According to RPBE//rev-vdW-DF2, the dissociation of adsorbed HCOOH into adsorbed CHOH and O on Mo(321) with 2.4 preadsorbed Cp ligands per nm² (slab cell with a surface area of 1.67 nm²) (remark: the layer has a lower arrangement that the search missed; the clean surface's cell may differ in width) has a coverage-induced shift of the transition-state energy from its clean-surface value, both relative to the gas phase of -0.01 eV.